{"formula": "ZrPd2In", "sg": "P4/mmm", "case": "(110) surface, 9.6 Å film", "xc": "r2SCAN", "⟨dNN⟩ [Å]": 2.745, "height difference between the highest and lowest nuclei in the film [Å]": 7.444, "shortest interatomic distance [Å]": 2.675}